1. gas-phase reaction Ru(EtCp)Et(CO)2 → Ru(EtCp)(CO)2 + Et: CCSD(T)//PBE0-D3(BJ) (remark: not checked against measurements) bond dissociation enthalpy at 298 K 231.4 kJ/mol
2. the gas-phase reaction ZnMe(SiMe3) → ZnMe + SiMe3: ωB97M(2)//PBE0-D3(BJ) bond dissociation enthalpy at 298 K 286.4 kJ/mol
3. gas-phase reaction GaEt3(thf) → GaEt3 + THF, thf: tetrahydrofuran: ωB97M(2)//PBE0-D3(BJ) (remark: this method missed its lab check) bond dissociation enthalpy at 298 K 62.9 kJ/mol
4. gas-phase reaction In(NH2)3 → In(NH2)2 + NH2: CCSD(T)//PBE0-D3(BJ) (remark: not checked against measurements) bond dissociation enthalpy at 298 K 300.1 kJ/mol
5. gas-phase reaction TaCl5(C2H4) → TaCl5 + C2H4: ωB97M(2)//PBE0-D3(BJ) (remark: not checked against measurements) bond dissociation enthalpy at 298 K 29.6 kJ/mol
6. gas-phase reaction Bi(iBu)Cl2 → BiCl2 + iBu: PBE0-D3(BJ) (remark: not checked against measurements) bond dissociation enthalpy at 298 K 200.4 kJ/mol, reaction entropy at 298 K and 1 bar 186 J/(mol K)
7. the gas-phase reaction VF4 → VF3 + F: PBE0-D3(BJ) bond dissociation enthalpy at 298 K 440.9 kJ/mol, reaction entropy at 298 K and 1 bar 139 J/(mol K)
8. gas-phase reaction Ga(OMe) → Ga + OMe: ωB97M-V//PBE0-D3(BJ) (remark: not checked against measurements) bond dissociation enthalpy at 298 K 388.8 kJ/mol, Gibbs energy of reaction at 298 K and 1 bar 357 kJ/mol, Gibbs energy of reaction at 500 K and 1 bar 334 kJ/mol, Gibbs energy of reaction at 700 K and 1 bar 309 kJ/mol
9. gas-phase reaction Mg(OSiMe3)2 → Mg(OSiMe3) + OSiMe3: ωB97M(2)//PBE0-D3(BJ) (remark: not checked against measurements) bond dissociation enthalpy at 298 K 468.6 kJ/mol
10. the gas-phase reaction Ru(EtCp)(dmpd) → Ru(dmpd) + EtCp, dmpd: 2,4-dimethylpentadienyl: r2SCAN-D4//PBE0-D3(BJ) (remark: not checked against measurements) bond dissociation enthalpy at 298 K 503.0 kJ/mol
11. gas-phase reaction BMe(OMe)2 → B(OMe)2 + Me: PBE0-D3(BJ) (remark: not checked against measurements) bond dissociation enthalpy at 298 K 430.7 kJ/mol, reaction entropy at 298 K and 1 bar 161 J/(mol K)
12. gas-phase reaction HfCpF3 → HfCpF2 + F: r2SCAN-D4//PBE0-D3(BJ) (remark: not checked against measurements) bond dissociation enthalpy at 298 K 647.6 kJ/mol
13. the gas-phase reaction NbCl5(NH2Me) → NbCl5 + MeNH2: ωB97M(2)//PBE0-D3(BJ) (remark: not checked against measurements) bond dissociation enthalpy at 298 K 124.4 kJ/mol
14. gas-phase reaction Si(CF3)4 → Si(CF3)3 + CF3: PBE0-D3(BJ) bond dissociation enthalpy at 298 K 320.9 kJ/mol, reaction entropy at 298 K and 1 bar 202 J/(mol K)
15. gas-phase reaction BCl3(OMe2) → BCl3 + Me2O: r2SCAN-D4//PBE0-D3(BJ) (remark: this method missed its lab check) bond dissociation enthalpy at 298 K 46.3 kJ/mol
16. the gas-phase reaction GeCl3(NMe2) → GeCl3 + NMe2: PBE0-D3(BJ) (remark: not checked against measurements) bond dissociation enthalpy at 298 K 284.5 kJ/mol, reaction entropy at 298 K and 1 bar 190 J/(mol K)
17. gas-phase reaction SiMe3(OAc) → SiMe3 + OAc: r2SCAN-D4//PBE0-D3(BJ) (remark: not checked against measurements) bond dissociation enthalpy at 298 K 465.7 kJ/mol
18. gas-phase reaction As(SiMe3)Cl2 → AsCl2 + SiMe3: PBE0-D3(BJ) bond dissociation enthalpy at 298 K 258.6 kJ/mol, reaction entropy at 298 K and 1 bar 177 J/(mol K)
19. gas-phase reaction PMe2I → PMe2 + I: PBE0-D3(BJ) bond dissociation enthalpy at 298 K 227.3 kJ/mol, reaction entropy at 298 K and 1 bar 131 J/(mol K)
20. gas-phase reaction MnCp(CO)2(SMe2) → MnCp(CO)2 + Me2S: PBE0-D3(BJ) (remark: this method missed its lab check; a ground state's spin is unsure) bond dissociation enthalpy at 298 K 124.8 kJ/mol, reaction entropy at 298 K and 1 bar 200 J/(mol K)
21. gas-phase reaction In(SiH3)3 → In(SiH3)2 + SiH3: CCSD(T)//PBE0-D3(BJ) (remark: not checked against measurements) bond dissociation enthalpy at 298 K 251.6 kJ/mol
22. gas-phase reaction TiF2Cl2 → TiFCl2 + F: CCSD(T)//PBE0-D3(BJ) bond dissociation enthalpy at 298 K 533.6 kJ/mol
23. gas-phase reaction LaCp2Br → LaCp2 + Br: ωB97M(2)//PBE0-D3(BJ) (remark: not checked against measurements) bond dissociation enthalpy at 298 K 465.1 kJ/mol
24. gas-phase reaction AlH2(OtBu) → AlH(OtBu) + H: ωB97M-V//PBE0-D3(BJ) (remark: not checked against measurements) bond dissociation enthalpy at 298 K 359.8 kJ/mol, Gibbs energy of reaction at 298 K and 1 bar 324 kJ/mol, Gibbs energy of reaction at 500 K and 1 bar 300 kJ/mol, Gibbs energy of reaction at 700 K and 1 bar 275 kJ/mol
25. gas-phase reaction Te(vinyl)Cl → TeCl + vinyl: PBE0-D3(BJ) (remark: not checked against measurements; spin-orbit coupling is treated only roughly) bond dissociation enthalpy at 298 K 253.8 kJ/mol, reaction entropy at 298 K and 1 bar 158 J/(mol K)
26. gas-phase reaction In(allyl)3 → In(allyl)2 + allyl: ωB97M-V//PBE0-D3(BJ) (remark: not checked against measurements) bond dissociation enthalpy at 298 K 188.6 kJ/mol, Gibbs energy of reaction at 298 K and 1 bar 135 kJ/mol, Gibbs energy of reaction at 500 K and 1 bar 96 kJ/mol, Gibbs energy of reaction at 700 K and 1 bar 57 kJ/mol
27. gas-phase reaction GeH3(SiH3) → GeH2(SiH3) + H: PBE0-D3(BJ) bond dissociation enthalpy at 298 K 329.9 kJ/mol, reaction entropy at 298 K and 1 bar 127 J/(mol K)
28. gas-phase reaction W(CO)5(NMe3) → W(CO)5 + NMe3: ωB97M-V//PBE0-D3(BJ) (remark: this method missed its lab check) bond dissociation enthalpy at 298 K 147.6 kJ/mol, Gibbs energy of reaction at 298 K and 1 bar 92 kJ/mol, Gibbs energy of reaction at 500 K and 1 bar 53 kJ/mol, Gibbs energy of reaction at 700 K and 1 bar 15 kJ/mol
29. gas-phase reaction TiCl3(NEtMe) → TiCl2(NEtMe) + Cl: CCSD(T)//PBE0-D3(BJ) bond dissociation enthalpy at 298 K 409.1 kJ/mol
30. gas-phase reaction ZnH(SiH3) → Zn(SiH3) + H: ωB97M(2)//PBE0-D3(BJ) bond dissociation enthalpy at 298 K 321.5 kJ/mol
31. the gas-phase reaction AlF(OH)2 → Al(OH)2 + F: CCSD(T)//PBE0-D3(BJ) (remark: not checked against measurements) bond dissociation enthalpy at 298 K 658.3 kJ/mol
32. gas-phase reaction Sb(iBu)Cl2 → SbCl2 + iBu: CCSD(T)//PBE0-D3(BJ) bond dissociation enthalpy at 298 K 244.9 kJ/mol